r²SCAN gives a neutral Rh vacancy in B2 ScRh (Pm-3m) (Rh-rich) a formation energy of 2.6 eV.
r²SCAN+rVV10 gives Mn2B3 (Cmcm, No. 63) (remark: the magnetic order is undecided) a maximum local magnetic moment of 2.33 μB, a magnetic polarization J of 1.35 T, a magnitude of the spin polarization at the Fermi level of 8 % and an energy gain of the FM state over the most stable alternative spin configuration of 1 meV per magnetic atom.
r²SCAN gives LuGe2 (Cmcm, No. 63) a bulk modulus B of 81 GPa.
r²SCAN predicts that a dilute Ge impurity in ε-Fe2N-type tungsten semicarbide has a dissolution energy of germanium of 3.07 eV, an enthalpy of solution of Ge at saturation of 3.07 eV and a ΔV_rel(Ge) of 1.0 Å³.
r²SCAN predicts that the (100) surface of InGaAl2O6 (Cm) has a specific surface energy of 0.7 J/m².
r²SCAN gives La4Co3FeO12 (P-1) an enthalpy of formation of -2.6 eV atom⁻¹.
the study of a defect (r²SCAN+rVV10, against HSE06's band edges) predicts that a F interstitial in ZrSnO3 (R-3, No. 148) has a defect formation energy (DFE) with E_F at the center of the band gap, under defect-favoring growth conditions of 0.45 eV and an E_f(F_i) at E_F = E_VBM + E_g/2 with μ_F at its elemental value of -3.33 eV.
r²SCAN+rVV10 predicts that the (1 2 1) facet of Cd2SnSiP4 (I-4, No. 82) has a specific surface energy of 0.9 J/m².
r²SCAN gives YTa3N6 (P21/m) a net spin moment of 0.0 μB per atom.
r²SCAN+rVV10, with faces that a learned potential relaxed and DFT didn't predicts that Ta2Nb5 (I4/mmm) has an E_f (5 nm NP, from slabs relaxed by MLIP, not DFT) of 0.370 eV atom⁻¹.
r²SCAN+rVV10, without spin-orbit coupling, over all directions predicts that Ge4Se9 (Pca21, No. 29) has an electron effective mass m* of 0.87 m_e.
r²SCAN gives a neutral O vacancy in Ga4Al2O9 (P-3c1) (O-rich) a formation energy of 5.6 eV.
r²SCAN+U predicts that Rb3FeO3 (C2/m, No. 12) has a crystallographic density D_x of 4.23 g cm⁻³ and an E_compound − E_competing phases of -1 meV/atom.
r²SCAN gives AgCuHgSiS4 (I-4, No. 82) a shear modulus of 22 GPa and a Young modulus of 61 GPa.
r²SCAN predicts that the (1 1 0) facet of SrCaTi2O6 (Cmcm, No. 63) has a specific surface energy of 1.2 J/m².
band alignment in G0W0 (on r²SCAN's bands) gives the (310) surface of Ba3SrTi4O12 (I4mm) (remark: a learned potential puts a cut that couldn't be used 0.13 J/m² lower) a quasiparticle ionisation energy (IE) from G_0W_0 of 6.63 eV and an E_vac − E_CBM (G0W0, most stable face) of 3.08 eV.
r²SCAN+rVV10 gives HgAlI4 (P-1, No. 2) a net spin moment of 0.0 μB per atom.
r²SCAN predicts that the (1 1 4) facet of TaMn3Pt12 (P4/mmm, No. 123) has a vacuum work function of 5.2 eV.
r²SCAN gives CaCoO2 (Cmcm, No. 63) (remark: the magnetic order is undecided) a net spin moment of 0.0 μB per atom.
r²SCAN predicts that MnFe6Al5 (Cmmm) has a maximum local magnetic moment of 3.16 μB, a magnetic polarization J of 0.00 T, a magnitude of the spin polarization at the Fermi level of 0.00 % and an energy gain of the FM state over the most stable alternative spin configuration of -18 meV per magnetic atom.
r²SCAN gives Ca2Ir2Si (C2/c, No. 15) a bulk modulus B of 106 GPa.
r²SCAN predicts that the (21-34) facet of AuSn2P (R-3m, No. 166) has a vacuum work function of 4.4 eV.
PBE0 predicts that Y15CoO16(O2)8 (Cm) (remark: the magnetic order is undecided) has a net spin moment of 0.1 μB per atom.
r²SCAN+rVV10 gives Na2SnBi (P4/mmm, No. 123) a shear modulus of 19 GPa and a Young modulus of 48 GPa.